Calculated properties

3C-SiC (space group F-43m) doped with 1.8×10²¹ cm⁻³ Al occupying 3.7% of the Si sites, periodic neutral impurities, r2SCAN lattice of the undoped host, spin-orbit coupling neglected
functional: LAK on r²SCAN geometries
remark: the same calculation in HSE06 missed its lab check
calculated change in the band gap on doping (between the host-like band edges): -0.054 eV

M-phase (P21/c) ZrO₂ (011) film with 8 layers of metal ions and vacuum on both sides, 2×1 in-plane supercell, unpassivated
functional: one-shot HSE06 on r²SCAN+rVV10 orbitals and geometries
remark: not checked against measurements; the k-mesh can miss a band edge
electron affinity (from the bulk band edge, mean of both faces): 1.71 eV

amorphous indium gallium zinc oxide with an atomic ratio of In:Ga:Zn = 3:2:1, In atom (neighbours O at 2.08, 2.15, 2.15, 2.27 and 2.55 Å; nearest metal Zn at 3.13 Å; 2.15 Å from the defect) with the most spin in its sphere at an O vacancy (charge +1; the missing O was bonded to 2 In and 2 Ga; nearest metals In at 2.1 Å, Ga at 2.3 Å, In at 2.3 Å, Ga at 2.4 Å and In at 3.0 Å)
functional: r2SCAN
remark: a learned potential made the glass; it may ionize in a larger cell; this form is never the stable one in HSE06
net s spin on the atom (in its PAW sphere): 0.104 electrons
net p spin on the atom (in its PAW sphere): 0.050 electrons
net d spin on the atom (in its PAW sphere): 0.003 electrons

bare Cu(111), Cl atom (bonded to Ta, and to Cu of the surface; one of 4 alike) of intact adsorbed TaCl5, coverage 1.14 per nm²
functional: r²SCAN ΔSCF on r²SCAN+rVV10 geometries
remark: not checked against measurements
core-level Cl 2p3/2 binding-energy shift (relative to Cl bonded to Ta in gaseous TaCl5, 2.32 Å from its heavy neighbour, after adding the adsorbate-free surface's work function): -1.96 eV
initial-state part of the Cl 2p3/2 shift (relative to Cl bonded to Ta in gaseous TaCl5, 2.32 Å from its heavy neighbour, after adding the adsorbate-free surface's work function): 0.52 eV
final-state (screening) part of the Cl 2p3/2 shift (relative to Cl bonded to Ta in gaseous TaCl5, 2.32 Å from its heavy neighbour, after adding the adsorbate-free surface's work function): -2.48 eV

one W atom on free-standing pristine monolayer 1H-NbS2, at the transition state for passing through
functional: rev-vdW-DF2
deformation energy of the sheet: 5.96 eV

gaseous Sn(NHMe)(NEtMe), name: (ethylmethylamido)(methylamido)tin
functional: ωB97M-V without VV10//ωB97X-D3(BJ)
remark: not checked against measurements
mean static electronic polarizability: 17.1 Å³

W(110) (clean surface), reaction Mo(C6H6)2 → C12H11Mo* + H* (by C-H scission) at a full inhibitor layer of aniline (bound by aniline → C6H6N* + ½ H2; 2.0 per nm²), less one molecule per cell,, slab cell with a surface area of 1.48 nm²
functional: r²SCAN+rVV10
remark: not checked against measurements; a structure isn't fully relaxed
reaction energy (from the separated reactants to the adsorbed products): -4.99 eV

incoming F atom adsorbed on Rh(111) with 4.0 I per nm² already on the surface, lateral cell area: 1.01 nm²
functional: r²SCAN+rVV10//rev-vdW-DF2
remark: the same calculation in rev-vdW-DF2 missed its lab check on clean surfaces; the slab's lower magnetic state isn't used
adsorption energy (negative if bound): -3.68 eV
change in adsorption energy from the clean surface (positive if weaker): 0.07 eV

the gas-phase dissociative electron attachment e⁻ + MnCpF → MnF + Cp⁻
functional: B2GP-PLYP-D3(BJ)//ωB97X-D3(BJ)
remark: not checked against measurements
thermochemical threshold energy at 0 K: 1.46 eV

*CH₂ + *O → *CH + *OH on Ir(211)
functional: harmonic transition-state theory on optB88-vdW//rev-vdW-DF2
remark: the same calculation in rev-vdW-DF2 missed its lab check on barriers
log10 of the forward rate constant in s⁻¹ (200 °C, per site at unit coverages): -4.3
log10 of the forward rate constant in s⁻¹ (300 °C, per site at unit coverages): -1.3
log10 of the forward rate constant in s⁻¹ (400 °C, per site at unit coverages): 0.8
log10 of the backward rate constant in s⁻¹ (300 °C, per site at unit coverages): -1.3

a-Si₃N₄ with 4.3 NH₂/nm² and 4.3 NH/nm², reaction N-H* + WCl5 → N-WCl4* + HCl, surface cell area 1.16 nm², p = 10 Pa
functional: transition-state theory on rev-vdW-DF2//r²SCAN+rVV10
remark: this method missed its lab check on sticking probabilities; includes a surface proton's move; its edge-sharing tetrahedra may be unusually reactive; one patch of a glass that a learned potential made; other bonds change too; the slab has a lower form
log10 of the net rate per site in s⁻¹, ignoring competing reactions (150 °C): 3.9
log10 of the net rate per site in s⁻¹, ignoring competing reactions (250 °C): 4.1
log10 of the net rate per site in s⁻¹, ignoring competing reactions (350 °C): 4.0
log10 of the net rate per site in s⁻¹, ignoring competing reactions (450 °C): 4.0

low-density amorphous InGaZnO₄ (5.24 g/cm³), O atom (bonded to 2 Ga and 1 Zn; to 1 In, 1 Ga and 1 Zn without the defect; 1.89 Å from the defect) at an O vacancy (charge +2; the missing O was bonded to 2 Ga and 1 Zn; nearest metals Ga at 2.2 Å, Zn at 2.3 Å, Ga at 2.6 Å, Zn at 3.0 Å and Ga at 3.3 Å)
functional: r2SCAN
remark: such values missed their lab check; a learned potential made the glass; the structure isn't a minimum in HSE06; includes a lasting rearrangement of the glass
quadrupole coupling C_Q of ¹⁷O: 5.34 MHz
field-gradient asymmetry η: 0.49

a shorted capacitor of polar (Pca21) Hf0.5Zr0.5O2 (001) between Ti-ended TiN(111) electrodes, 8 cation planes thick, ordered alloy, rock-salt TiN strained to fit the film, abrupt single-domain model, polarization counted from cubic fluorite, with 1/6 O removed for each outermost cation at its top interface, polarized toward the top interface
functional: r²SCAN+rVV10
remark: not checked against measurements; a band edge is near the Fermi level in r2SCAN+rVV10, so carriers may spill into the film
out-of-plane zero-field polarization of the structure in the film's middle (counted from cubic fluorite): 48.6 μC/cm²
electric displacement field in the film's middle: 47.1 μC/cm²

indium monophosphide in F4̄3m, #216, sheared along [112̄] on the (111) plane with hydrostatic pressure held at 4 GPa, remaining stresses relaxed, stress and strain referenced to the hydrostatically compressed crystal
functional: r2SCAN
strain normal to the plane (at 1.4% shear strain): 0.0 %
strain normal to the plane (at 3.5% shear strain): 0.0 %
strain normal to the plane (at 7% shear strain): 0.0 %
strain normal to the plane (at 10.5% shear strain): 0.0 %
strain normal to the plane (at 14% shear strain): -0.1 %
strain normal to the plane (at 17.5% shear strain): -0.3 %

m-hafnium(IV) oxide, Ti-on-Hf substitution (Ti_Hf), charge +1, spin 1/2, about C1 symmetry, nucleus: Hf with 7 O at 2.03 to 2.27 Å, 2.27 Å from the atom with the most spin
functional: r²SCAN on HSE06 geometries
net spin on the atom (in its Voronoi cell): -0.011 electrons

an interstitial H2 molecule in amorphous In-Ga-Zn oxide (In:Ga:Zn = 5:1:6), mean over sites beside voids
functional: r²SCAN + transition-state theory
remark: a learned potential made the glass; not checked against measurements
log10 of the lowest-barrier hop's rate per second (charge 0, from H2 to one H on metal and a hydroxyl, at 100 °C): 7.7
log10 of the lowest-barrier hop's rate per second (charge 0, from H2 to one H on metal and a hydroxyl, at 250 °C): 8.9
log10 of the lowest-barrier hop's rate per second (charge 0, from H2 to one H on metal and a hydroxyl, at 400 °C): 9.6

gaseous NiCl2(OMe2)⁻, in loosely held pieces, anion of: dichloro(dimethyl ether)nickel
functional: ωB97M-V//ωB97X-D3(BJ)
ground-state spin multiplicity: 2

dissociative ionization of gaseous Zn(NCO)₂ by electron impact to give Zn(NCO) + NCO⁺ + 2 e⁻
functional: r²SCAN-D4//ωB97X-D3(BJ)
remark: not checked against measurements
thermochemical threshold energy at 0 K: 15.98 eV

surface reaction Al(CH₃)ClF_ads → Al(CH₃)Cl_ads + F_ads on RhAl(110), Al/Rh termination
functional: r²SCAN+rVV10//rev-vdW-DF2
remark: the same calculation in rev-vdW-DF2 missed its lab check
activation barrier from the adsorbed reactant: 0.87 eV
energy of the transition state relative to the gas-phase reactant: -1.28 eV

gas-phase dissociation SiMe(OH)2⁺ → SiMe(OH)⁺ + OH
functional: ωB97M-V//ωB97X-D3(BJ)
remark: not checked against measurements
dissociation energy at 0 K: 5.75 eV

the gas-phase dissociative electron attachment e⁻ + Si(OH)(OEt) → Si(OEt) + OH⁻
functional: ωB97M-V//ωB97X-D3(BJ)
remark: not checked against measurements
thermochemical threshold energy at 0 K: 3.67 eV

F in place of one Si atom in the top plane of the Si-terminated IrSi(011) surface, axes b < a < c, F relaxes off the site
functional: r²SCAN+rVV10 on rescaled rev-vdW-DF2 geometries
remark: the same calculation in rev-vdW-DF2 missed its lab check on pure metals; metastable, as a structure with a displaced host atom lies lower
substitution energy (F taken from gaseous HF minus ½ H2, Si returned to solid Si): 2.53 eV
segregation energy (from the like site 4.5 Å deep, negative if this site is favored): -1.90 eV

4H-carborundum in P6₃mc, #186, C interstitial adjacent to a C interstitial (Cᵢ–Cᵢ), 4H structure, spin-1/2 center with net charge +1 and roughly Cs symmetry
functional: DD-PBE0 on HSE06 geometries
net spin on all the C atoms: 0.78 electrons
net spin on all the Si atoms: 0.22 electrons

gaseous WHCl4⁺, singlet, cation of: tetrachlorohydridotungsten
functional: ωB97X-D3(BJ)
zero-point energy: 0.402 eV
lowest harmonic wavenumber: 112 cm-1
highest harmonic wavenumber: 2192 cm-1